Simulation summary

Al4IrRh3 (space group P4/mmm, no. 123), +2% biaxial strain in the (110) plane, other dimensions held / TM / electronic DOS in a window of about ±0.2 eV centered on the Fermi energy 0.319 states/eV per atom
Co2Ni3Pt (space group P3m1, no. 156) / TASK / electronic DOS in a window of about ±0.2 eV centered on the Fermi energy 1.074 states/eV per atom / spin polarization near EF -76.07 % / maximum atom-resolved spin moment 2.038 μ_B
LaPdCuZn (space group R3m), -0.5% biaxial strain in the (0001) plane / r2SCAN / electronic DOS in a window of about ±0.2 eV centered on the Fermi energy 0.582 states/eV per atom / average vF 5.153 10⁵ m/s / strain energy per atom 0.451 meV/atom / mean in-plane stress σ∥ (positive = tensile) -0.650 GPa
Co4Ga3Zn (space group P4/mmm, no. 123) / r2SCAN / electronic DOS in a window of about ±0.2 eV centered on the Fermi energy 0.324 states/eV per atom / G_VRH 102.9 GPa / Young's modulus (Voigt–Reuss–Hill average) 262.9 GPa / C11 292.5 GPa / C12 152.8 GPa / C13 148.7 GPa
InMn4Zr (space group F-43m, no. 216), spins up-up-down-down / r2SCAN / electronic DOS in a window of about ±0.2 eV centered on the Fermi energy 0.976 states/eV per atom / maximum atom-resolved spin moment 3.226 μ_B
Al2Ge3NiPt4 (space group Amm2, no. 38) / HISS / electronic DOS in a window of about ±0.2 eV centered on the Fermi energy 0.261 states/eV per atom
CoGe2Pt2Ti (space group P-6m2, no. 187) / HSE06 / electronic DOS in a window of about ±0.2 eV centered on the Fermi energy 0.361 states/eV per atom / spin polarization near EF 7.41 % / maximum atom-resolved spin moment 1.932 μ_B
Al2FeIr2MnNb2 (space group P-4m2, no. 115), +1.5% biaxial strain in the (001) plane / r2SCAN / electronic DOS in a window of about ±0.2 eV centered on the Fermi energy 0.734 states/eV per atom / spin polarization near EF 13.47 % / maximum atom-resolved spin moment 3.633 μ_B / strain energy per atom 0.148 meV/atom / mean in-plane stress σ∥ (positive = tensile) 0.482 GPa
SZr2 (space group P6_3/mmc, no. 194), at 5 GPa / r2SCAN / electronic DOS in a window of about ±0.2 eV centered on the Fermi energy 0.378 states/eV per atom
Cu2V (space group Immm, no. 71) / PBEsol / electronic DOS in a window of about ±0.2 eV centered on the Fermi energy 0.692 states/eV per atom / average vF 2.702 10⁵ m/s / G_VRH 49.92 GPa / Young's modulus (Voigt–Reuss–Hill average) 137.5 GPa / Poisson's ratio (Voigt–Reuss–Hill average) 0.377 / longitudinal wave speed cL in a polycrystal 5.509 km s⁻¹
AgAl4CuPt2 (space group Cmmm, no. 65) / PBEsol / electronic DOS in a window of about ±0.2 eV centered on the Fermi energy 0.260 states/eV per atom
AuLaTe4Zn2 (space group P2/m, no. 10), at 1 GPa / PBEsol (remark: doubtful: the cell's symmetry or starting geometry may have kept it from a lower structure) / electronic DOS in a window of about ±0.2 eV centered on the Fermi energy 0.295 states/eV per atom
Al3In2N3P2 (space group R3m, no. 160) / PBEsol / electronic DOS in a window of about ±0.2 eV centered on the Fermi energy 0.094 states/eV per atom
Ag2Au4Y (space group I4/mmm, no. 139), -1% biaxial strain in the (001) plane / PBEsol / electronic DOS in a window of about ±0.2 eV centered on the Fermi energy 0.525 states/eV per atom / strain energy per atom 2.142 meV/atom / mean in-plane stress σ∥ (positive = tensile) -1.926 GPa
RhV7 (space group I4/mmm, no. 139), -1% biaxial strain in the (001) plane / PBEsol (remark: doubtful: the average over energy may be far from the value at the Fermi level itself, and can even change the other way) / electronic DOS in a window of about ±0.2 eV centered on the Fermi energy 0.840 states/eV per atom
Cr4TaW4 (space group I4/mmm, no. 139) / r²SCAN-L / electronic DOS in a window of about ±0.2 eV centered on the Fermi energy 0.538 states/eV per atom